Calculated properties

## amorphous In2O3, O atom (bonded to 3 In; 3.89 Å from the defect) at interstitial H (charge +1; as a hydroxyl; nearest metals In at 2.7 Å, In at 2.7 Å, In at 2.8 Å, In at 3.1 Å and In at 3.3 Å)
r²SCAN results
remark: not checked against measurements; a learned potential made the glass; includes a lasting rearrangement of the glass; without the cell's charged background, about 0.2 eV higher per unit of positive charge; with the core hole its sign may differ
initial-state O 1s core-level shift (CLS) from the mean O binding energy in the defect-free film: 0.65 eV
change in the atom's initial-state O 1s binding energy on introducing the defect: -0.12 eV

## amorphous InGaZnO4 (cooled at 3 K/ps), O atom (bonded to 2 Ga and 1 Zn; 2.70 Å from the defect) at interstitial H (charge -1; as H on metal; nearest metals Ga at 1.6 Å, Zn at 2.0 Å, Zn at 2.4 Å, Ga at 3.1 Å and Zn at 3.1 Å)
r²SCAN results
remark: not checked against measurements; a learned potential made the glass; usually not the lowest form at this charge; without the cell's charged background, about 0.2 eV higher per unit of positive charge; with the core hole its sign may differ
initial-state O 1s core-level shift (CLS) from the mean O binding energy in the defect-free film: 0.11 eV
change in the atom's initial-state O 1s binding energy on introducing the defect: 0.08 eV

## a-In-Ga-O (cation ratio In:Ga = 1:1), O atom (bonded to 3 In and 1 Ga; 2.78 Å from the defect) at an O vacancy (charge 0; the missing O was bonded to 3 In and 1 Ga; nearest metals Ga at 1.7 Å, In at 2.0 Å, In at 2.5 Å, In at 2.7 Å and In at 3.2 Å)
r²SCAN results
remark: not checked against measurements; a learned potential made the glass; it may ionize in a larger cell; with the core hole its sign may differ
initial-state O 1s core-level shift (CLS) from the mean O binding energy in the defect-free film: 0.75 eV
change in the atom's initial-state O 1s binding energy on introducing the defect: 0.26 eV

## a-In-Zn-O (cation ratio In:Zn = 1:3), O atom (bonded to 1 In and 3 Zn; 2.81 Å from the defect) at an O vacancy (charge +2; the missing O was bonded to 4 Zn; nearest metals Zn at 2.4 Å, Zn at 2.5 Å, Zn at 2.5 Å, Zn at 2.6 Å and Zn at 2.8 Å)
r²SCAN results
remark: not checked against measurements; a learned potential made the glass; without the cell's charged background, about 0.2 eV higher per unit of positive charge; with the core hole its sign may differ
initial-state O 1s core-level shift (CLS) from the mean O binding energy in the defect-free film: 0.27 eV
change in the atom's initial-state O 1s binding energy on introducing the defect: 0.22 eV

## amorphous Ga2O3, O atom (bonded to 3 Ga; to 4 Ga without the defect; 3.32 Å from the defect) at interstitial H (charge +1; as a hydroxyl; nearest metals Ga at 2.5 Å, Ga at 2.6 Å, Ga at 2.9 Å, Ga at 3.0 Å and Ga at 3.3 Å)
r²SCAN results
remark: not checked against measurements; a learned potential made the glass; without the cell's charged background, about 0.2 eV higher per unit of positive charge; with the core hole its sign may differ
initial-state O 1s core-level shift (CLS) from the mean O binding energy in the defect-free film: -0.16 eV
change in the atom's initial-state O 1s binding energy on introducing the defect: -0.05 eV

## amorphous In-Ga-Zn-O (In:Ga:Zn = 2:1:2), O atom (bonded to 2 In, 1 Ga and 1 Zn; 3.57 Å from the defect) at an O vacancy (charge +2; the missing O was bonded to 2 In and 2 Zn; nearest metals Zn at 1.8 Å, In at 2.3 Å, Zn at 2.9 Å, In at 2.9 Å and Zn at 3.2 Å)
r²SCAN results
remark: not checked against measurements; a learned potential made the glass; without the cell's charged background, about 0.2 eV higher per unit of positive charge; with the core hole its sign may differ
initial-state O 1s core-level shift (CLS) from the mean O binding energy in the defect-free film: 0.30 eV
change in the atom's initial-state O 1s binding energy on introducing the defect: -0.11 eV

## a-In-Ga-O (cation ratio In:Ga = 1:5), O atom (of a hydroxyl; neighbours Ga at 1.97 Å (which has 6 O), In at 2.21 Å (5 O), In at 2.63 Å (5 O); H at 0.992 Å; 0.99 Å from the defect) at interstitial H (charge -1; as a hydroxyl; nearest metals Ga at 2.4 Å, Ga at 2.4 Å, In at 2.5 Å, In at 2.6 Å and Ga at 3.0 Å)
r²SCAN results
remark: not checked against measurements; a learned potential made the glass; metals trap two of the electrons, and in HSE06 such forms are almost never as stable as charge +1; without the cell's charged background, about 0.2 eV higher per unit of positive charge; with the core hole its sign may differ
initial-state O 1s core-level shift (CLS) from the mean O binding energy in the defect-free film: -0.07 eV
change in the atom's initial-state O 1s binding energy on introducing the defect: 0.20 eV

## amorphous In-Ga-Zn-O (In:Ga:Zn = 1:3:6), O atom (bonded to 1 Ga and 2 Zn; 2.69 Å from the defect) at an O vacancy holding one H (charge -1; as H on metal; the missing O was bonded to 2 Ga and 2 Zn; nearest metals Ga at 1.3 Å, Zn at 1.8 Å, Zn at 2.0 Å, Zn at 3.1 Å and Ga at 3.6 Å)
r²SCAN results
remark: not checked against measurements; a learned potential made the glass; metals trap two of the electrons, and in HSE06 such forms are almost never as stable as charge +1; includes a lasting rearrangement of the glass; without the cell's charged background, about 0.2 eV higher per unit of positive charge; with the core hole its sign may differ
initial-state O 1s core-level shift (CLS) from the mean O binding energy in the defect-free film: -0.47 eV
change in the atom's initial-state O 1s binding energy on introducing the defect: 0.01 eV